According to DFT-r2SCAN, an O vacancy with added F near the interface of amorphous Al2O3 on amorphous SiO2 (1.2 Å into the amorphous Al2O3 from interface 2) (remark: one site in one model; not checked against measurements) has a dissociation energy for release of a free F atom, defect charge q = +1 in both initial and final states of 6.88 eV and a F binding energy with E_F at the conduction band edge of a-Al2O3 (free-atom reference, positive = bound) of 3.98 eV.